Simulation summary

GLLB-SC predicts that Ta2O5 [Cmmm, no. 65] (-1% biaxial strain in the (100) plane) (remark: doubtful) has an electron effective mass of 0.54 mₑ.